Computed values

| Compound | System | Method | Remark | Vacuum potential energy step change from the unmodified surface, relative to the deep-slab potential [eV] |
|---|---|---|---|---|
| rearranged form of bare monoclinic HfO2(001), after replacing 0.9 O per nm² by S | 1.05 nm² slab cell | rev-vdW-DF2//r²SCAN+rVV10 | - | 0.12 |
| silicon (100) surface, initially bare with p(2×2) buckled dimers, with 8.5 × 10¹⁴ F atoms/cm² adsorbed | 1.18 nm² slab cell | RPBE//r²SCAN+rVV10 | a rebuilt layer, which a real surface needn't reach; r2SCAN+rVV10 missed its lab check on level shifts | 1.19 |